First-principles data

Q: What does DFT-PBEsol give for MoAgCu2 intermetallic (Pmm2)?
A: The computed bandgap energy is 0.0 eV.

Task: estimate the DFT (r2SCAN) result for L12 Pd3Sn (Pm-3m) (+3.6% biaxial strain in the (001) plane) (remark: without LO-TO splitting).
Answer: maximum zone-center phonon frequency (no LO-TO splitting) 193 cm-1

Q: What does HLE17 give for Ag2Zn2In2Te3Se3 (P1)?
A: The CBM effective mass is 0.11 m_0.

Task: estimate the DFT (r2SCAN) result for Au2InScSe3S (P1).
Answer: density 6.899 g/cm3, mean NN distance 2.455 Å, cell length a 4.375 Å, lattice parameter b 6.811 Å, lattice constant c 7.517 Å and ⟨d_NN⟩ (Au site, 4-fold coordination) 2.691 Å

Q: What does DFT (LDA) give for B2 cobalt monoaluminide?
A: The volume is 11 A^3/atom.

Task: estimate the DFT (LDA) result for Ca2LaAl9 intermetallic (R-3m).
Answer: volume 20 A^3/atom

Q: What does DFT (LDA) give for the rubidium silver thorium oxide Rb2Ag2ThO4 (C2/m)?
A: The ΔE_f is -2.0 eV atom⁻¹.

Q: What does DFT (r2SCAN) give for the lead lanthanum tantalum oxide Pb2LaTaO6 (R-3)?
A: The ΔE_f is -2.5 eV atom⁻¹.

Task: estimate the PET-OMAD-S (machine-learned potential) result for the cadmium mercury zinc sulfide CdHgZn3S5 (Imm2).
Answer: B_0 69 GPa

Q: What does GFN1-xTB (tight binding) give for InB5P4As2 (P3m1)?
A: The volume is 14 A^3/atom.

Q: What does PET-MAD-S 1.6 (machine-learned potential) give for the lithium zirconium rhodium germanide LiZrRhGe (F-43m)?
A: The B_0 is 129 GPa.

Q: What does DFT (r2SCAN) give for InGaB2N4 (I-42m) (+0.8% biaxial strain in the (110) plane)?
A: The strain perpendicular to the (110) plane is -0.409 %.